Simulation summary

crystal; symmetry; system; functional; remark; result
MnS₂; -; atomically thin sheet, bilayer, parallel stacking, S over Mn; r2SCAN; -; highest spin magnetic moment among all atomic sites 2.923 μB
trigonal ZnMnSeS; P3m1, No. 156; superlattice with 4/4 periodicity; LDA; -; highest spin magnetic moment among all atomic sites 4.784 μB
CoCl₂; -; atomically thin sheet, bilayer, parallel stacking, Cl above subsurface Cl; rev-vdW-DF2; -; "highest spin magnetic moment among all atomic sites 2.482 μB; binding energy per unit area between the two layers 0.231 J/m²"
DyPtBi; F-43m; -; r2SCAN; -; highest spin magnetic moment among all atomic sites 4.725 μB
tetragonal TiGaAl₂As₄; P-4m2, No. 115; -; r2SCAN; -; highest spin magnetic moment among all atomic sites 0.810 μB
orthorhombic Fe₂NiB₃; Cmcm, No. 63; -; r2SCAN; -; highest spin magnetic moment among all atomic sites 1.388 μB
CrPCl; -; atomically thin sheet, bilayer, parallel stacking, P over Cl; LDA; -; highest spin magnetic moment among all atomic sites 2.159 μB
MnFeS2O8; C2/m; 1 + 1 superlattice; LDA+U; -; highest spin magnetic moment among all atomic sites 4.649 μB
CoO₂; -; atomically thin sheet, 2L, θ = 180°, O atop O; LDA+U; -; highest spin magnetic moment among all atomic sites 1.077 μB
TiGaAl2Sb2As2; P-4m2; 2 + 2 superlattice; PBE; -; highest spin magnetic moment among all atomic sites 0.793 μB
VTeSe; -; atomically thin sheet; PBE; -; highest spin magnetic moment among all atomic sites 0.862 μB
tetragonal Fe₂Ni₂Co; P4/m, No. 83; superlattice with 1/1 periodicity; WC; -; highest spin magnetic moment among all atomic sites 2.581 μB
hexagonal LaCeCl₆; P-6, No. 174; -; HSE06+D3(BJ); -; highest spin magnetic moment among all atomic sites 0.980 μB
cubic Sr₂ScReO₆; Fm-3m, No. 225; -; AM05; doubtful; highest spin magnetic moment among all atomic sites 0.001 μB
cubic SrCaScReO₆; F-43m, No. 216; superlattice with 1/1 periodicity; AM05; doubtful; highest spin magnetic moment among all atomic sites 0.000 μB
MnBi2Te4; -; sheet, two layers, parallel, Te over Te; PBE+rVV10L+U; -; highest spin magnetic moment among all atomic sites 4.492 μB